Formula	Case	Functional	Remark	Decimal logarithm of the permeability P (mol m⁻¹ s⁻¹ Pa⁻¹) of that simulation cell in the dilute-gas limit at 25 °C
reduced-density amorphous SiO₂	one HCl molecule, at one cell's bottleneck, in a ring of 10 Si and 10 O atoms, centred 2.72 Å from the nearest atom of the undisturbed glass, closest contact H to O 2.35 Å	transition-state theory on r2SCAN+rVV10	not checked against measurements; the glass is a bond-switching model; may hold only below about 10^5 Pa; uncertain by an order of magnitude or more; a real film may be far more permeable	-13.1